Computed values

crystal & case & theory & remark & result \\
\hline
bcc Mo(001) / Cu-terminated θ-CuAl2(001) junction & from bottom to top, interface supercell of 4:1 surface cells, strain no more than 2.5%, close-packed rows 45° off those of the crystal before & r²SCAN + Landauer transport & this method missed its lab check on sharp joins of pure metals; an idealized interface; a layer is distorted or partly rebuilt; it has moments that may be an artifact; a lower structure may exist & area-specific resistance 3.91 fΩ m²; electron reflection coefficient R (mean), bottom Mo side incidence 83.8 %; R̄ for electrons incident from the upper CuAl$_2$ 80.2 %; area-normalised Landauer conductance, G/A 0.2097 ×10¹⁵ S/m² \\
Mo-Mo contact between bcc (001) faces with interfacial C at 6.7 at/nm² & stack order bottom → top, close-packed rows ∥ & r²SCAN + Landauer transport & this method missed its lab check on sharp joins of pure metals; an idealized interface; a lower electronic state may exist; it has moments that may be an artifact & area-specific resistance 0.948 fΩ m²; average reflection probability R 54.1 %; area-normalised Landauer conductance, G/A 0.5707 ×10¹⁵ S/m² \\
W(110)/TiN/W(110) heterostructure with bcc W and a melt-and-quench TiN layer of about 5 Å & lowest total energy among 3 small samples, stack order bottom → top, close-packed rows aligned parallel & r²SCAN + Landauer transport & this method missed its lab check on sharp joins of pure metals; a learned potential made the glass; the film has reacted with the leads & area-specific resistance 3.54 fΩ m²; average reflection probability R 74.0 %; area-normalised Landauer conductance, G/A 0.2087 ×10¹⁵ S/m² \\
Σ85 (11 7 0)[001] symmetric tilt grain boundary in bcc W & - & PBEsol + Landauer transport & the same calculation in r2SCAN missed its lab check & area-specific resistance 1.13 fΩ m²; average reflection probability R 50.8 %; area-normalised Landauer conductance, G/A 0.4495 ×10¹⁵ S/m² \\
asymmetric 37° grain boundary (-3 1 5)/(7 -3 -8) in L10 TiAl & - & LAK + Landauer transport & the same calculation in r2SCAN missed its lab check on pure metals' clean boundaries; without spin, though a magnetic state lies lower & area-specific resistance 1.74 fΩ m²; electron reflection coefficient R (mean), ($\bar{3}$ 1 5) side incidence 58.1 %; electron reflection coefficient R (mean), (7 $\bar{3}$ $\bar{8}$) side incidence 59.5 %; area-normalised Landauer conductance, G/A 0.3387 ×10¹⁵ S/m² \\
the (10-16)[1-210] symmetric tilt grain boundary in hcp Hf & - & LAK + Landauer transport & the same calculation in r2SCAN missed its lab check & area-specific resistance 3.14 fΩ m²; average reflection probability R 63.3 %; area-normalised Landauer conductance, G/A 0.2013 ×10¹⁵ S/m² \\
CsCl-type IrAl(110) / 4 atomic planes of rock-salt TiN(001) / CsCl-type IrAl(110) junction & layers named in order from the bottom, domain matching 7:10:7 in surface cells, strain within 0.6%, close-packed rows offset in azimuth by 9° then 9° relative to the preceding layer & PBEsol+SOC + Landauer transport & the same calculation in r2SCAN missed its lab check on sharp joins of pure metals; an idealized interface & area-specific resistance 14.9 fΩ m²; average reflection probability R 81.9 %; area-normalised Landauer conductance, G/A 0.05489 ×10¹⁵ S/m² \\